When ScSn2TaO6 in Pmm2 is calculated with GGA-PBEsol, the volume is 13.6 Å³ per atom.